Computed values

Task: estimate the DFT-HSE06 result for a Ge-on-Si substitution neighboring a N-on-O substitution in α-quartz SiO2 (charge 0, spin 1/2, about C1 symmetry, nucleus: O with 2 Si at 1.61 Å, 2.67 Å from the atom with the most spin).
Answer: isotropic ¹⁷O hyperfine coupling a -3.50 MHz, axial ¹⁷O hyperfine coupling b (A∥ = a + 2b) -6.77 MHz, quadrupole coupling eQVzz/h of ¹⁷O -5.25 MHz, field-gradient asymmetry η 0.34, net spin on the atom (in its Voronoi cell) 0.035 electrons and net s spin on the atom (in its PAW sphere) 0.001 electrons

Q: What does r2SCAN on HSE06 geometries give for a C-on-O substitution in alpha-Al2O3 (R-3c) (charge +3, spin 1/2, about C1 symmetry, nucleus: O with 4 Al at 1.85 to 1.97 Å, 2.52 Å from the atom with the most spin) (remark: in a test radical the isotropic part was over 25% off the all-electron value)?
A: The isotropic ¹⁷O hyperfine coupling a is -17.6 MHz and the axial ¹⁷O hyperfine coupling b (A∥ = a + 2b) is -8.31 MHz.

Task: estimate the DFT-HSE06 result for interstitial Hf in monoclinic HfO2 (P21/c) (charge +3, spin 1/2, about C1 symmetry, nucleus: O with 4 Hf at 2.03 to 2.29 Å, 4.29 Å from the atom with the most spin).
Answer: isotropic ¹⁷O hyperfine coupling a -0.98 MHz, axial ¹⁷O hyperfine coupling b (A∥ = a + 2b) -3.28 MHz, quadrupole coupling eQVzz/h of ¹⁷O 1.22 MHz, field-gradient asymmetry η 0.57, net spin on the atom (in its Voronoi cell) 0.025 electrons and net p spin on the atom (in its PAW sphere) 0.011 electrons